First-principles data

formula; system; theory; remark; average Bader charge on the cations of cation plane 1, counting inwards from the surface (mean of the two sides) [e]; average Bader charge on the cations of cation plane 2, counting inwards from the surface (mean of the two sides) [e]; average Bader charge on the cations of cation plane 3, counting inwards from the surface (mean of the two sides) [e]
vacuum-separated HfO2 (111) slab containing 5 cation layers and constructed from the monoclinic structure (space group P21/c); 2 H2O(ads) per side per cell, cell area 49 Å²; r²SCAN+rVV10; not checked against measurements; 2.65; 2.65; 2.65